Simulation summary

We ran DFT-PBEsol on Sc2InYN4 (R-3m) and found that its θ_D from elastic constants is 645.0 K.
We ran PET-OMAD-S (machine-learned potential) on NaAgTl2S2Se2 (C2) and found that its θ_D from elastic constants is 152.4 K.
We ran DFT-PBEsol on LaLiOSe (P4/nmm) and found that its θ_D from elastic constants is 337.9 K.
We ran DFT-HSE06 on MgOSc₃ (Pmmm) and found that its θ_D from elastic constants is 497.4 K.